{"formula": "orthorhombic rubidium tetrachloroferrate(III)", "sg": "Pnma", "xc": "r²SCAN+U+rVV10", "maximum local magnetic moment [Bohr magnetons]": 3.90, "magnetization [T]": 0.00, "magnetic energy difference ΔE = E_other − E_FM (lowest-energy other order) [meV per magnetic atom]": -7}
{"formula": "orthorhombic silver thioarsenate(0 1 0) slab", "sg": "Pmn21", "case": "atoms: as cut", "xc": "HSE06, as a correction to r²SCAN+rVV10", "HSE06 ionization potential [eV]": 5.90, "electron affinity χ calculated with HSE06 [eV]": 4.19}
{"formula": "triclinic Zn8Ge4Si4AsP15(1 -3 1) slab", "sg": "P1", "xc": "r²SCAN", "surface energy σ [J m⁻²]": 0.95}
{"formula": "Ba7Mg2Mn3V2O20", "sg": "R-3m", "xc": "r²SCAN+U", "rigidity modulus [GPa]": 49, "E [GPa]": 125}
{"formula": "triclinic Bi2CdO4", "sg": "P-1", "xc": "HSE06", "theoretical smallest direct gap [eV]": 3.85, "theoretical SOC-corrected band gap [eV]": 3.33}
{"formula": "rhombohedral Pb31GeSe32", "sg": "R3m", "xc": "LDA", "atomic volume [Å^3/atom]": 27.4}
{"formula": "Zr3Te2", "sg": "I4/mmm", "xc": "rev-vdW-DF2", "magnetization M [μB/atom]": 0.00}
{"formula": "orthorhombic YRhZn2", "sg": "Cmcm", "xc": "r²SCAN", "atomic volume [Å^3/atom]": 17.8}
{"formula": "CuMg2GaS4", "sg": "Pmn21", "case": "(110) surface", "xc": "r²SCAN", "valence band maximum below the vacuum level [eV]": 5.35}
{"formula": "hexagonal Nb2MnFe3", "sg": "P63/mmc", "xc": "PBEsol", "theoretical energy band gap [eV]": 0.00}
{"formula": "orthorhombic DyCoCd", "sg": "Cmcm", "xc": "r²SCAN", "ΔH_f [eV per atom]": -0.25}
{"formula": "IrAg3", "sg": "Cmmm", "xc": "r²SCAN", "remark": "the magnetic order is undecided", "maximum local magnetic moment [Bohr magnetons]": 0.49, "magnetization [T]": 0.08, "unsigned degree of spin polarisation at E_F [%]": 1, "magnetic energy difference ΔE = E_other − E_FM (lowest-energy other order) [meV per magnetic atom]": 0.0}
{"formula": "tetragonal Pb7MgAl16Te32", "sg": "I422", "xc": "HSEsol", "ΔH_f [eV per atom]": -0.53}
{"formula": "tetragonal holmium oxytelluride(0 0 1) slab", "sg": "I4/mmm", "xc": "HSE06, as a correction to r²SCAN+rVV10", "remark": "4f levels left out", "HSE06 ionization potential [eV]": 6.40, "hybrid-functional (HSE06) electron affinity at the most stable facet [eV]": 4.77}
{"formula": "tetragonal Li2BaTa2O7(1 0 0) slab", "sg": "I4/mmm", "xc": "r²SCAN+rVV10", "surface energy σ [J m⁻²]": 1.12}
{"formula": "orthorhombic TbO(NO3)", "sg": "Aem2", "xc": "HSE06", "remark": "4f levels left out", "theoretical smallest direct gap [eV]": 4.87, "theoretical SOC-corrected band gap [eV]": 4.67}
{"formula": "monoclinic Y4Pt3Ga", "sg": "Pm", "xc": "r²SCAN", "ΔH_f [eV per atom]": -1.19}
{"formula": "orthorhombic Fe2CoSn3", "sg": "Cmmm", "case": "Cu at an interstitial site (Cu_i)", "xc": "r²SCAN", "binding energy of an extra copper atom to the host lattice [eV]": -0.74, "volume occupied by a single inserted Cu atom [Å^3]": 1.0, "Δμ_tot of the cell upon incorporation of a single Cu atom [Bohr magnetons]": -0.15}
{"formula": "Ag3Hg2In3Te8", "sg": "P-4", "case": "interstitial H", "xc": "r²SCAN+rVV10, against HSE06's band edges", "H⁺ interstitial formation energy at the valence band edge [eV]": 1.12}
{"formula": "Cr", "sg": "Im-3m", "case": "no spin", "xc": "r²SCAN", "mass density [g/cm3]": 7.62, "cohesive energy E_c [eV per atom]": 3.21, "electronic DOS g(E_F) [per eV per atom]": 0.583, "experiment": "Cr (Im-3m): cohesive energy = 4.12 eV per atom (sublimation energy); Cr (bcc, Im-3m): density = 7.15 g/cm³ (293 K)"}
{"formula": "tetragonal PrMg8Zn4", "sg": "I4/mmm", "xc": "r²SCAN", "rigidity modulus [GPa]": 41, "E [GPa]": 97}
{"formula": "orthorhombic Nb2Cr2C3", "sg": "Cmcm", "xc": "r²SCAN", "ΔH_f [eV per atom]": -0.19}
{"formula": "rhombohedral magnesium hafnate", "sg": "R-3", "xc": "r²SCAN", "mean surface energy of the equilibrium morphology [J m⁻²]": 1.33, "Wulff area fraction of the main facet family [%]": 32, "flatness of the Wulff polyhedron": 1.54, "Wulff shape elongation": 1, "sphericity (Wulff construction)": 0.92, "formation energy of a 5 nm nanoparticle [eV per atom]": -3.290}
{"formula": "monoclinic Bi4O3(BO3)2", "sg": "P21/c", "xc": "HSE06", "theoretical energy band gap [eV]": 4.00, "experiment": "band gap = 3.02 eV"}
{"formula": "PdHf23N12", "sg": "Pmm2", "case": "no spin", "xc": "r²SCAN", "atomic volume [Å^3/atom]": 15.3}
{"formula": "SrAg2GeSe4", "sg": "I222", "xc": "HSE06", "theoretical energy band gap [eV]": 0.73}
{"formula": "rhombohedral NdDyTe2", "sg": "R-3m", "xc": "r²SCAN+rVV10", "remark": "4f moments left out", "magnetization M [μB/atom]": 0.00}
{"formula": "orthorhombic Re3Ni", "sg": "Pmmn", "xc": "r²SCAN+rVV10", "rigidity modulus [GPa]": 176, "E [GPa]": 455}
{"formula": "orthorhombic Rh2Ge(0 1 3) slab", "sg": "Pnma", "xc": "r²SCAN", "work function [eV]": 4.80}
{"formula": "monoclinic AgMnF5", "sg": "C2/c", "xc": "r²SCAN", "mass density [g/cm3]": 4.41, "energy relative to competing phases [meV atom⁻¹]": -6, "cohesive energy E_c [eV per atom]": 3.76, "electronic DOS g(E_F) [per eV per atom]": 0.22}
{"formula": "HfV2O6", "sg": "Pbcn", "xc": "HSE06", "remark": "the magnetic order is undecided", "maximum local magnetic moment [Bohr magnetons]": 0.75, "magnetization [T]": 0.26, "magnetic energy difference ΔE = E_other − E_FM (lowest-energy other order) [meV per magnetic atom]": 0.0}
{"formula": "hexagonal CaNi3Ga2", "sg": "P6/mmm", "xc": "r²SCAN+rVV10", "rigidity modulus [GPa]": 71, "E [GPa]": 179}